First-principles data

Compound  Symmetry  System  Theory  Result
TaCo2In  Fm-3m  (110) surface, 8.6 Å film  GGA-PBEsol  E_vac − EF 4.59 eV
(100)-oriented AgHfSc surface  Pnma  9.5 Å film  HSE  D(E) averaged from about 0.2 eV below to about 0.2 eV above EF 0.796 states/eV per atom
Ga2PtZr2  P4/mbm  neutral Pt vacancy, 30-atom cell, from the pure elements  r²SCAN  ΔEf 4.07 eV
Pt2FeTa  P4/mmm  neutral Ta vacancy, 32-atom cell  r²SCAN  D(E) averaged from about 0.4 eV below to about 0.4 eV above EF 0.613 states/eV per atom; spin polarization ratio near the Fermi energy -20.16 %; total spin magnetic moment of the cell 14.85 Bohr magnetons; largest local magnetic moment (spin contribution) 2.882 Bohr magnetons
Hf5S2Se6Te2  P3m1  P on the Te site (site 1 of 2), 1 in 6  r²SCAN+D3(BJ)  D(E) averaged from about 0.4 eV below to about 0.4 eV above EF 0.122 states/eV per atom
Al4Ga3BN8  Cm  Pb on the Ga site (site 2 of 2), 1 in 12  r²SCAN+rVV10  total spin magnetic moment of the cell 1 Bohr magnetons; largest local magnetic moment (spin contribution) 0.221 Bohr magnetons
Cu2CaO3  Pmmn  Mg on the Ca site, 1 in 8  r²SCAN  D(E) averaged from about 0.4 eV below to about 0.4 eV above EF 0.279 states/eV per atom
(101)-oriented ZnRh5Mo4 surface  P4/mmm  8.1 Å film  r²SCAN  surface energy per unit area 2.81 J/m²